DFT results

crystal; space group; system; theory; remark; vacuum work function [eV]; experimental value
La3Co3Bi; P63/m; (0001) surface, 8.5 Å film; r2SCAN; -; 2.67; -
FePt2Au; R-3m; (11-20) surface plane, 4.1 Å slab; r2SCAN+rVV10; -; 4.87; -
Nb2W; I4/mmm; (001) surface plane, 4.9 Å slab; PBEsol; -; 3.66; -
PdAu6In2; C2/m; (001) surface, 8.0 Å film; r2SCAN; -; 4.96; -
PuRu; Pm-3m; (110) surface plane, 9.4 Å slab; LDA; doubtful; 3.33; -
RhPtGe2; Pmn2_1; (010) surface plane, 11.1 Å slab; r2SCAN+rVV10; -; 4.86; -
PdZnIn4; P4/mmm; (101) surface, 7.4 Å film; HSE06; -; 4.01; -
dinickel silicide; P-62m; (10-10) surface plane, 16.6 Å slab; r2SCAN; -; 4.99; Ni2Si (Pnma): work function 4.79 eV (polycrystal)
MgSc3Ir2; P4/mmm; (110) surface plane, 8.8 Å slab; r2SCAN+SOC; -; 3.75; -
marcasite-type nickel diselenide; -; (100) surface plane, 4.8 Å slab; LDA; -; 4.92; -
Mn3Ge; P6_3/mmc; (10-11) surface plane, 15.0 Å slab; r2SCAN; doubtful; 3.96; -
Ta3W2Mo2; P-1; (010) surface plane, 11.9 Å slab; HSE06; doubtful: a label or description may not fit the structure that was computed; 4.41; -
Fe2Co2Al; R-3m; (0001) surface plane, 12.3 Å slab; PBEsol; -; 4.18; -
LuOBr; -; Te substituting for Br in a sheet, 12.5% Te; WC; doubtful; 5.78; -
CrCo3; -; (0001)-oriented film, about 8 Å thick, with iridium in place of the outermost cobalt; HSE12; doubtful: the run may have ended in a false, metastable or unconverged electronic or spin state; 4.94; -
Y2SnN; R-3m; (11-20) surface, 5.2 Å film; LDA; -; 2.99; -
Ag5In2Sn2; P-1; (010) surface plane, 10.2 Å slab; HSE06; -; 4.05; -
Y3Au5; P-62m; (10-10) surface plane, 6.3 Å slab; PBEsol; -; 3.59; -
Au4Cu5Zn; C2/m; (010) surface plane, 5.8 Å slab; BLYP; -; 4.34; -
Ti2Pt3Zn2; R-3m; (10-11) surface plane, 11.2 Å slab; optB88-vdW; -; 3.59; -
AuAg2In; I-4m2; (100) surface plane, 6.3 Å slab; PBEsol; -; 4.40; -
Ta5Mo2; -; (0001)-oriented film, ≈13-Å-thick layer, film plane {111} in the underlying cubic frame; MS0; -; 3.62; -
CoNi2Sn4; C2/m; (110) surface plane, 7.6 Å slab; GAM; -; 4.25; -
IrGe; Pnma; (110) surface plane, 9.0 Å slab; r2SCAN; -; 4.72; -
V8Au; I4/mmm; (100) surface plane, 13.3 Å slab; r2SCAN; doubtful: a missing or small moment may come from starting with too little spin, or none; 3.94; -
RuAl3; P42/mnm; (001) surface, 9.8 Å film; r2SCAN; -; 3.96; -
TaSnPt2Se8; Pm; atomically thin sheet, 2-layer-thick film; HSE06+D3(BJ); -; 5.08; -
TiTaIr2; P4/mmm; (110) surface plane, 10.2 Å slab; r2SCAN-L; -; 4.42; -
Pd2AgCu3; -; (101)-oriented film, slab thickness ca. 8 Å, Miller indices {310} in the underlying cubic lattice, Au substitution at the outermost Cu positions; LDA; -; 5.06; -
MgPt5Ag2; I4/mmm; (100) surface plane, 7.9 Å slab; PBEsol; -; 5.02; -
CaHf4Zn5; P4/mmm; (110) surface, 7.0 Å film; LDA; -; 3.43; -
SrZnGa2; Cmcm; (001) surface plane, 10.1 Å slab; r2SCAN+D3(BJ); -; 4.06; -